Calculated properties

formula  theory  remark  result
TiC(100) on CdTe(100)  r²SCAN+rVV10  this method failed a lab check: work of separation  work of separation 0.53 J/m²
P41212 Ti5Si4(001) on P42/mnm SnO2(110)  r²SCAN+rVV10  this method failed a lab check: work of separation  work of separation 2.66 J/m²
BP(001) with a LaIr2 overlayer  DFT (r2SCAN)  -  interface energy 0.46 J/m²
Pnnm Pd2B(010) on Pnnm PtO2(110)  r²SCAN+rVV10 with HSE06 band edges  this method failed a lab check: a barrier's change between two metals on one substrate  electron barrier 0.81 eV; hole barrier 1.30 eV
Fm-3m SrS(100) on Cmce Ta3I7(001)  r²SCAN+rVV10  -  work of separation 0.18 J/m²; shortest distance across 3.43 Å; interface dipole -0.18 eV
Si(001) with an Y2C overlayer  r²SCAN with HSE06 band edges  this method failed its lab check  electron barrier 0.20 eV; hole barrier 0.92 eV
Si(110) with a Be5Au overlayer  r²SCAN with HSE06 band edges  this method failed its lab check  electron barrier 0.52 eV; hole barrier 0.60 eV
BaNbO3(100) on PbS(100)  r²SCAN+rVV10  this method failed a lab check: work of separation  work of separation 1.50 J/m²
amorphous SiO2/largely crystalline HfO2 with an oxide layer of 75% Li and 25% W  DFT (r2SCAN)  a learned potential made the glass  threshold shift -0.741 V; added thickness 1.747 Å; energy per cation from its crystalline oxide -0.553 eV
ZnO(0001) with a TiNi3 overlayer  DFT (r2SCAN)  -  interface energy -0.16 J/m²
RuAl(110) coating on BaO(110) (rock salt type)  r²SCAN+rVV10  this method failed a lab check: a work of adhesion's change between two substrates  work of separation 1.39 J/m²; work of adhesion (at most twice the metal's surface energy) 1.39 J/m²; contact angle 119 degrees
SrCaGe(001) on RbTbSe2(11-20)  r²SCAN+rVV10  -  work of separation 0.67 J/m²; shortest distance across 2.97 Å; interface dipole -0.04 eV
Tl(0001) on La2O3(0001) (A-type sesquioxide structure)  r²SCAN+rVV10  -  spacing 2.86 Å
largely disordered Al3Ru electrode on a-HfO2, interfacial oxygen 4.5 nm⁻²  DFT (r2SCAN)  a learned potential made the glass  work function of the parted electrode 4.641 eV
YZn on 3C-SiC(110)  r²SCAN with HSE06 band edges  this method failed its lab check  electron barrier 0.46 eV; hole barrier 1.76 eV
GaN(10-10) with a CoSi2 overlayer  r²SCAN with HSE06 band edges  this method failed its lab check  electron barrier 0.80 eV; hole barrier 2.35 eV